{"compound": "Cs2NaMnO4", "space_group": "P21/m", "method": "r2SCAN+U", "ΔEf [eV/atom]": -1.8}
{"compound": "RbK2Tl3Br6", "space_group": "C2/m", "method": "r2SCAN+rVV10", "ΔEf [eV/atom]": -1.4}